DFT results

crystal  space group  functional  valence-band separation Ev1 − Ev2 [eV]
RbCu2(CN)3·H2O  P21/c  r2SCAN+rVV10  0.00
BiBa₂SbS₅  Cmc2₁  r2SCAN+rVV10  0.84
intermetallic Hf₂FePdBi₂  I4̄2d  r²SCAN  0.00
NdZnPO  R-3m  r²SCAN  0.00
C₁₄H₁₆CdCl₄N₂  P2₁/c  r2SCAN+rVV10  0.00
C₁₀H₁₄S₂  C2/c  r2SCAN+rVV10  0.14
C₃H₅N₅  P2₁/c  r2SCAN+rVV10  0.00
BiTeAt  P3m1  r2SCAN+rVV10  0.48
Ca2Cu2ZrS5  C2/m  r²SCAN  0.07
NaSi₃BO₈  P1̄  r²SCAN  0.04
Mg₂Pd₃O₈ (magnesium palladium oxide)  C2/m  r²SCAN  0.15
CaLaCuS₃ (calcium lanthanum copper sulfide)  Pnma  r²SCAN  0.17